Simulation summary

RPBE at r²SCAN's lattice gives the complex formed by a silicon vacancy and hydrogen in an interstitial position in 4H-SiC in #186 (4H polytype, charge -2, C1 but nearly Cs symmetry) a H-C bond distance at the defect site of 1.105 Å.